formula  system  method  remark  result
the gas-phase reaction TiCp2(OH)2 → TiCp2(OH) + OH  -  PBE0-D3(BJ)  not checked against measurements  bond dissociation enthalpy at 298 K 310.3 kJ/mol; reaction entropy at 298 K and 1 bar 175 J/(mol K)
the aqueous equilibrium [Ge(OH)4] + C2H4O2 ⇌ [Ge(C2H3O2)(OH)3(H2O)]  ligand, in any protonation state: acetate  ωB97M-V/SMD//B3LYP-D4 with 12 explicit outer waters plus a DLPNO-CCSD(T) correction found without them  not checked against measurements, and ωB97M-V/SMD's mean absolute error on binding constants is 1.8 log units  log10 of the equilibrium constant at 25 °C -2.7
Σ51 (117)[1-10] symmetric tilt grain boundary in CsCl-type RhAl  -  RPBE  not checked against measurements  work of separation 3.06 J/m²
free-standing SnO2(110) (α-PbO2-type parent phase, Pbcn, No. 60, thickness of 3 cation layers)  indexed on a 4.7 × 5.7 × 5.2 Å cell, bare  r2SCAN+rVV10  not checked against measurements; the k-mesh can miss a band edge  electron affinity (from the bulk band edge, mean of both faces) 5.81 eV